Computed values

| Compound | Space group | Case | Functional | HSE06 lattice thermal conductivity κ_lat in the c direction at room temperature from the phonon Boltzmann equation [W/(m K)] |
|---|---|---|---|---|
| spinel MgRh2O4 | Fd-3m | temperature: 300 | HSE06 hybrid DFT | 69.92 |
| Cu2SSiTe3Zn | Cm, no. 8 | temperature: 300 | HSE06 hybrid DFT | 5.25 |